Calculated properties

compound & case & method & remark & dissociation energy at 0 K [eV] \\
\hline
the gas-phase dissociation LaCp2Br⁺ → LaCp2⁺ + Br & - & ωB97M-V//ωB97X-D3(BJ) & not checked against measurements & 1.27 \\
gas-phase dissociation SiCl3(hmds)⁺ → SiCl3 + hmds⁺ (rearranged) & hmds: bis(trimethylsilyl)amido & ωB97M-V//ωB97X-D3(BJ) & not checked against measurements & 1.70 \\
gas-phase dissociation MgCp2(NH3)⁺ → MgCp2⁺ + NH3 & - & ωB97M-V//ωB97X-D3(BJ) & not checked against measurements & 1.21 \\
gas-phase dissociation LaH(iPr)2⁺ → LaH(iPr)⁺ + iPr & - & ωB97M-V//ωB97X-D3(BJ) & not checked against measurements & 1.01 \\
gas-phase dissociation In(NMe2)3⁺ → In(NMe2)2 + NMe2⁺ (rearranged) & - & ωB97M-V//ωB97X-D3(BJ) & not checked against measurements & 1.08 \\
the gas-phase dissociation AlMe2(NC4H8)⁻ → AlMe2 + NC4H8⁻ & ligand: pyrrolidino & ωB97M-V//ωB97X-D3(BJ) & not checked against measurements; the ion is at best metastable & 3.31 \\
the gas-phase dissociation TeCl(OtBu)⁻ → TeCl + OtBu⁻ & - & ωB97M-V//ωB97X-D3(BJ) & not checked against measurements & 2.43 \\
the gas-phase dissociation GaCl2(iPr-amd)⁺ → GaCl(iPr-amd)⁺ + Cl & iPr-amd: N,N'-diisopropylacetamidinato & ωB97M-V//ωB97X-D3(BJ) & not checked against measurements & 2.43 \\
gas-phase dissociation NMe2⁺ (rearranged) → MeN=CH2⁺ + H & parent molecule: dimethylaminyl radical & ωB97M-V//ωB97X-D3(BJ) & not checked against measurements & 4.68 \\
gas-phase dissociation Hf(SiCl3)(NMe2)3⁻ → Hf(SiCl3)(NMe2)2 + NMe2⁻ & - & ωB97M-V//ωB97X-D3(BJ) & not checked against measurements & 4.53 \\
gas-phase dissociation Sn(allyl)Cl3⁺ → SnCl3⁺ + allyl & - & ωB97M-V//ωB97X-D3(BJ) & not checked against measurements & 1.87 \\
gas-phase dissociation Zr(OMe)4(OMe2)⁺ → Zr(OMe)3(OMe2) + OCH3⁺ (rearranged) & - & ωB97M-V//ωB97X-D3(BJ) & not checked against measurements & 3.92 \\
gas-phase dissociation SbH(NEtMe)2⁻ → Sb(NEtMe)2 + H⁻ & - & ωB97M-V//ωB97X-D3(BJ) & not checked against measurements; the ion is at best metastable & 1.94 \\
gas-phase dissociation CoCp(vtms)⁺ → Co(vtms) + Cp⁺ & vtms: vinyltrimethylsilane & ωB97M-V//ωB97X-D3(BJ) & not checked against measurements; a ground state's spin is unsure; spin-contaminated & 5.92 \\
gas-phase dissociation La(OH)(OiPr)2⁻ → La(OH)(OiPr)⁻ + OiPr & - & ωB97M-V//ωB97X-D3(BJ) & not checked against measurements & 4.46 \\
gas-phase dissociation MgCpPh⁻ → MgCp + Ph⁻ & - & ωB97M-V//ωB97X-D3(BJ) & not checked against measurements & 2.15 \\
gas-phase dissociation Ni(Me-amd)2⁺ → Ni(Me-amd)⁺ + Me-amd & Me-amd: N,N'-dimethylacetamidinato & ωB97M-V//ωB97X-D3(BJ) & not checked against measurements & 3.49 \\
gas-phase dissociation Mn(CF3)(CO)4⁺ → Mn(CF3)(CO)3⁺ (rearranged) + CO & - & ωB97M-V//ωB97X-D3(BJ) & not checked against measurements; far from the other functionals; a ground state's spin is unsure & 0.12 \\